First-principles data

formula & system & functional & result \\
\hline
Mo(CO)6 adsorbed on hydroxylated monoclinic HfO2(001), with 7.6 bridging OH per nm² & coverage 0.95 per nm², intact & r2SCAN+rVV10 & substrate deformation energy E_def,sub 0.03 eV; deformation energy of the adsorbate 0.02 eV; interaction energy of the deformed adsorbate and surface -0.78 eV; adsorption energy contribution from nonlocal vdW correlation -0.48 eV \\
zinc-blende ZnS(110) with one H₂S per top-layer Zn, one in three split into SH and H, with adsorbed PH₃ & non-dissociative adsorption, θ = 0.82 nm⁻² & r2SCAN+rVV10 & substrate deformation energy E_def,sub 0.02 eV; deformation energy of the adsorbate 0.01 eV; interaction energy of the deformed adsorbate and surface -0.34 eV; adsorption energy contribution from nonlocal vdW correlation -0.14 eV; ΔZPE_ads 0.05 eV; highest adsorbate harmonic frequency 2438 1/cm \\